Relaxed structures from a DFT study of the reaction Co(CO)3(NO)* → Co(CO)3* + NO* on Al/Co-terminated CoAl(110) precovered with 4.4 CO per nm²

They can include metastable forms and reference structures, such as a clean host or a free molecule. Learned potentials proposed many of the starting structures, and made any amorphous part.

A slab (Al32C4Co32O4), relaxed in rev-vdW-DF2 with the first 32 atoms held:
72
Lattice="9.8332 0 0 -3.2777 9.2708 0 0 0 25" pbc="T T F"
Al 0 0 6
Co 2.458 0 6
Al 4.917 0 6
Co 7.375 0 6
Co -0.819 2.318 6
Al 1.639 2.318 6
Co 4.097 2.318 6
Al 6.555 2.318 6
Al -1.639 4.635 6
Co 0.819 4.635 6
Al 3.278 4.635 6
Co 5.736 4.635 6
Co -2.458 6.953 6
Al 0 6.953 6
Co 2.458 6.953 6
Al 4.917 6.953 6
Co 0.819 1.159 8.007
Al 3.278 1.159 8.007
Co 5.736 1.159 8.007
Al 8.194 1.159 8.007
Al 0 3.477 8.007
Co 2.458 3.477 8.007
Al 4.917 3.477 8.007
Co 7.375 3.477 8.007
Co -0.819 5.794 8.007
Al 1.639 5.794 8.007
Co 4.097 5.794 8.007
Al 6.555 5.794 8.007
Al -1.639 8.112 8.007
Co 0.819 8.112 8.007
Al 3.278 8.112 8.007
Co 5.736 8.112 8.007
Al 4.921 0.014 10.013
Co 7.38 0.005 9.986
Co -0.793 2.292 10.012
Al 1.638 2.313 10.03
Co 4.079 2.338 10.011
Al 6.556 2.328 10.002
Co 0.838 4.614 10.011
Al 3.278 4.64 10.03
Al 8.194 4.625 10.002
Co 5.71 4.66 10.012
Al -0.004 6.939 10.013
Co 7.37 6.947 9.986
Co 2.456 6.959 10.027
Al 4.921 6.965 10.004
Co -0.817 9.264 10.027
Al 6.552 9.259 10.004
Co 5.747 1.192 11.928
Co 7.376 3.477 11.923
Co -0.83 5.759 11.928
Co 5.736 8.111 11.927
Al -1.633 8.06 12.045
Al 3.272 8.163 12.045
Co 0.803 1.094 12.072
Al 3.301 1.163 12.05
Al 8.163 1.188 12.108
Al -0.034 3.472 12.111
Co 2.459 3.475 12.087
Al 4.953 3.48 12.11
Al 1.616 5.79 12.053
Al 6.586 5.765 12.108
Co 4.114 5.858 12.071
Co 0.82 8.113 12.077
C 0.681 0.844 13.789
C 2.462 3.47 13.833
C 4.238 6.11 13.788
C 0.817 8.121 13.812
O 0.617 0.696 14.939
O 4.304 6.261 14.937
O 2.465 3.466 14.992
O 0.814 8.127 14.972
